Simulation summary

The band of the Si-H stretch of SiH3 bonded to Si (2 modes per cell) at the reacting site after the step Si2H6(g) → Si2H5* + H* (at two bonded surface atoms (bare Ge and bare Ge)) on Si(110) slab with H atoms on the remaining surface sites (1.3 nm² surface cell) was studied in r2SCAN+rVV10 (remark: the product may have lower forms), where its ν̃_harm of the band's lowest-wavenumber component equals 2194 cm⁻¹, its harmonic wavenumber of the highest mode in the band equals 2215 cm⁻¹, its harmonic frequency (E ⊥ surface) equals 2197 cm⁻¹ and its harmonic vibrational frequency (E ∥ surface) equals 2213 cm⁻¹.

The band of the rock of CH2 bonded to C and N (mixed with the rock of CH3 bonded to C; rock of CH3 bonded to N; the higher in wavenumber of 2 such; 2 modes per cell) at the reacting site before the step O-H* + O-Hf(NEtMe)3* → (O)2Hf(NEtMe)2* + HNEtMe (earlier: Hf(NEtMe)4 binds at O-H and loses NEtMe as HNEtMe) on amorphous SiO2 with 4.1 OH per nm² (1.5 nm² cell) was studied in r2SCAN+rVV10 (remark: such values missed their lab check in r2SCAN+rVV10; one small patch, and a learned potential made the glass), where its ν̃_harm of the band's lowest-wavenumber component equals 1156 cm⁻¹ and its harmonic wavenumber of the highest mode in the band equals 1168 cm⁻¹.